Task: estimate the DFT-LDA result for YSc2AlN4 (I-4m2).
Answer: ΔHf -1.87 eV/atom

Q: What does optB88-vdW give for a neutral chromium-on-vanadium antisite in MgVCrO4 (Imma) (cell size N_atoms = 28)?
A: The computed E_LUMO − E_HOMO is 0.000 eV.

Q: What does HSE06 hybrid DFT give for BiI3 (P-31m)?
A: The computed bandgap is 2.82 eV.
In the lab, BiI3 (R-3) shows a band gap of 1.73 eV.

Q: What does DFT (PBE) give for a neutral vacant titanium site (next to 6 N) in Ti2NbCN2 (P3m1) (supercell size: 24 atoms, reference: pure elements) (remark: doubtful: it includes the strain energy of another functional's geometry)?
A: The formation energy is 3.54 eV.

Q: What does HSE06 hybrid DFT give for a 2D sheet of Mo2WTe6 (remark: doubtful: it includes the strain energy of another functional's geometry)?
A: The mixing enthalpy ΔH_mix with respect to MoTe2 and WTe2 in the same 2D structure is -1.322 meV per atom.

Task: estimate the PBE+D3(BJ) result for a 2D sheet of Sb2Se3 (Pnma) (number of layers: 2).
Answer: average distance from each atom to its closest neighbor 2.675 angstrom, vertical height h between the lowest and highest atoms 11.24 angstrom and average interlayer distance d 5.967 angstrom

Task: estimate the DFT (PBE) result for a 6R-CaSi2(11-20) slab (R-3m) (3.9-Å-thick slab).
Answer: average distance from each atom to its closest neighbor 2.522 angstrom, geometric slab thickness excluding atomic radii 2.135 angstrom and min. internuclear distance 2.286 angstrom

Task: estimate the DFT (PBEsol) result for a WTiN2(10-10) slab (P-3m1) (7.4-Å-thick slab) (remark: doubtful: it includes the strain energy of another functional's geometry).
Answer: specific surface energy 2.39 J/m²

Q: What does r2SCAN meta-GGA give for the neutral carbon interstitial in HfTiGe2Si2 (F222) (supercell size: 36 atoms, reference: pure elements)?
A: The formation energy is 1.40 eV.

Task: estimate the HSE06@PBE result for a neutral Ga vacancy in wurtzite GaN (P63mc) (36-atom cell).
Answer: computed maximum gap around the Fermi energy 1.077 eV, computed E_LUMO − E_HOMO 0.468 eV and largest single-site spin moment (m_max) 0.239 Bohr magnetons
As measured, undoped GaN (wurtzite, P63mc) has a band gap of 3.44 eV (300 K).

Task: estimate the PBE+D3(BJ) result for P substituting for Se (next to 6 Bi) in Bi3InS3Se3 (Cm) (1 in 9).
Answer: lattice parameter along the a axis 6.973 angstrom, b lattice parameter 4.031 angstrom, c-axis lattice parameter 18.31 angstrom, mean distance between the dopant and its 6 nearest neighbours 2.935 angstrom and ΔV_atom/V_atom -1.844 %

Q: What does LAK give for SiGeO4 (C2221)?
A: The mixing energy relative to GeO2 and SiO2 in the P41212 structure is 15.97 meV per atom.